Task: estimate the r2SCAN+rVV10 result for the tetragonal Bi₂B₃Br₃ (111) surface (I4/mcm, No. 140) (remark: perhaps lowered by a distortion).
Answer: E_surf 0.21 J/m2

Task: estimate the r²SCAN result for the triclinic Hf₃CeO₈ (1-11) surface (P1, No. 1) (remark: may be polar).
Answer: E_surf 1.40 J/m2

Q: What does r²SCAN give for the (10-10) surface of Pa2AlC (P63/mmc)?
A: The E_surf is 1.15 J/m2.

Q: What does r2SCAN+rVV10 give for the tetragonal Mg₃₄SiTe₃₆ (201) surface (P-4m2, No. 115) (remark: may be polar)?
A: The E_surf is 0.60 J/m2.

Q: What does r²SCAN give for the monoclinic GaInF₄ (31-1) surface (Cc, No. 9)?
A: The E_surf is 0.36 J/m2.

Q: What does r²SCAN give for the hexagonal Pb₂Sc (11-20) surface (P6₂22, No. 180)?
A: The E_surf is 0.64 J/m2.

Task: estimate the r²SCAN result for the hexagonal BeRb₂SiO₄ (10-10) surface (P6₃mc, No. 186).
Answer: E_surf 0.31 J/m2

Q: What does r²SCAN give for the (103) surface plane of tetragonal molybdenum monocarbide (MoC) (P4₂mc, No. 105)?
A: The E_surf is 3.52 J/m2.

Q: What does r2SCAN+U give for the (11-1) surface of Mg4NbV4P15O48 (P1)?
A: The E_surf is 0.83 J/m2.

Q: What does r2SCAN+rVV10 give for the rhombohedral In₂Ba₂Te₃ (10-17) surface (R-3m, No. 166)?
A: The E_surf is 0.34 J/m2.

Task: estimate the r²SCAN result for the orthorhombic CaPoO₃ (100) surface (Pna2₁, No. 33).
Answer: E_surf 0.77 J/m2

Task: estimate the r²SCAN result for the (221) surface of BaMg4Si2 (P42/mnm).
Answer: E_surf 0.70 J/m2

Q: What does r²SCAN give for the hexagonal Al₉Ir₂La (11-20) surface (P6/mmm, No. 191)?
A: The E_surf is 1.34 J/m2.

Q: What does r²SCAN give for the orthorhombic ScCuSrS₃ (130) surface (Cmcm, No. 63)?
A: The E_surf is 0.53 J/m2.

Q: What does r²SCAN give for the (103) surface of AcRh2Si2 (I4/mmm)?
A: The E_surf is 1.20 J/m2.

Task: estimate the r²SCAN result for the trigonal Be₄Si₃BC₃N (0001) surface (P3m1, No. 156).
Answer: E_surf 1.41 J/m2

Task: estimate the r²SCAN result for the cubic IrRuY₂ (111) surface (Fm-3m, No. 225).
Answer: E_surf 1.64 J/m2

Task: estimate the r2SCAN+rVV10 result for the orthorhombic PtRbCs₅Te₂ (031) surface (Amm2, No. 38).
Answer: E_surf 0.29 J/m2

Task: estimate the r²SCAN result for the monoclinic Ga₃Cs₃Te₂S₄ (130) surface (C2/c, No. 15).
Answer: E_surf 0.15 J/m2

Task: estimate the r²SCAN result for the hexagonal CuZr₂N (10-10) surface (P6₃/mmc, No. 194).
Answer: E_surf 1.55 J/m2

Task: estimate the r2SCAN+rVV10 result for the (12-32) surface of KIn3Cl4 (R3m) (remark: perhaps lowered by a distortion).
Answer: E_surf 0.25 J/m2

Q: What does r²SCAN give for the tetragonal VLi₂KS₄ (100) surface (I-42m, No. 121)?
A: The E_surf is 0.22 J/m2.

Q: What does r2SCAN+rVV10 give for the hexagonal Zr₂Sc₅Pb₂N₆ (0001) surface (P6₃/mmc, No. 194)?
A: The E_surf is 0.50 J/m2.

Task: estimate the r²SCAN result for the hexagonal Zr₃GaN₂ (10-12) surface (P6₃/mmc, No. 194).
Answer: E_surf 1.73 J/m2

Q: What does r2SCAN+rVV10 give for the tetragonal ZnCu₄ (105) surface (I4/mmm, No. 139)?
A: The E_surf is 1.70 J/m2.

Q: What does r²SCAN give for the monoclinic NbTlO₄ (11-1) surface (P2/c, No. 13)?
A: The E_surf is 0.81 J/m2.

Task: estimate the r²SCAN result for the hexagonal Ga₃Ta₂Zr₃C (11-20) surface (P6₃/mcm, No. 193).
Answer: E_surf 2.13 J/m2

Task: estimate the r²SCAN result for the anti-rutile dititanium nitride (210) surface.
Answer: E_surf 2.41 J/m2

Q: What does r²SCAN give for the (01-12) surface of BiSiBO5 (P31)?
A: The E_surf is 0.93 J/m2.

Q: What does r²SCAN give for the (100) surface plane of monoclinic dimolybdenum phosphide (Mo₂P) (P2₁/m, No. 11)?
A: The E_surf is 2.22 J/m2.

Q: What does r²SCAN give for the (0001) surface of Co3BeAl2 (P-3m1) (no spin)?
A: The E_surf is 3.06 J/m2.

Q: What does r²SCAN give for the orthorhombic NbRhO₄ (101) surface (Pbcn, No. 60)?
A: The E_surf is 1.38 J/m2.